HISS run on an N vacancy near the interface of Si4O5N2 on Si(001), 1.7 Å into the amorphous Si4O5N2 from interface 1, at a site bonded to 3 Si (remark: one site in one model; the carrier is trapped on other atoms nearby; its rebonding leaves an atom further out short of a bond; not converged with the cell's size; the same calculation in HSE06 missed its lab check) finished: transition level above valence band of Si (0/-1) = 1.06 eV
TASK run on N on Si's site with added H near the interface of nitrided SiO2 on Si(001), 2.6 Å into the Si from interface 1 (remark: one site in one model; the passivant doesn't stay bonded at the defect; includes a wider rearrangement of the stack; the same calculation in HSE06 missed its lab check) finished: transition level above valence band of Si (+1/0) = 0.14 eV, transition level above valence band of Si (0/-1) = 0.76 eV
r2SCAN run on an O vacancy near the interface of HfSiO4 on Si(001), 1.2 Å into the amorphous HfSiO4 from interface 2, the lower (001) face of Si against HfSiO4, at a site bonded to 1 Hf + 1 Si (remark: one site in one model; one charge is only metastable; not converged with the cell's size; a lower structure may be missing; the same calculation in HSE06 missed its lab check) finished: transition level above valence band of Si (+2/+1) = -0.29 eV, transition level above valence band of Si (+2/0) = -0.42 eV